{"formula": "BaNiSn3", "sg": "I4mm, #107", "case": "ε_biax = -1% in the (001) plane", "xc": "DFT (PBEsol)", "wavenumber of the lowest-lying optical phonon at the Brillouin zone centre (negative if imaginary) [cm-1]": 77.31}
{"formula": "MgYScPt2", "sg": "I-4m2, #119", "case": "biaxially strained by +1.5% in the (001) plane, cell otherwise fixed", "xc": "HSE06 hybrid DFT", "wavenumber of the lowest-lying optical phonon at the Brillouin zone centre (negative if imaginary) [cm-1]": 46.17}
{"formula": "MoPAs", "sg": "C2/m", "xc": "DFT-LDA", "wavenumber of the lowest-lying optical phonon at the Brillouin zone centre (negative if imaginary) [cm-1]": 155.4}
{"formula": "alpha-Ti", "sg": "P6_3/mmc, #194", "case": "+1.5% shear deformation between [11-20] and [1-100]", "xc": "MEAM (force field)", "wavenumber of the lowest-lying optical phonon at the Brillouin zone centre (negative if imaginary) [cm-1]": 169.7}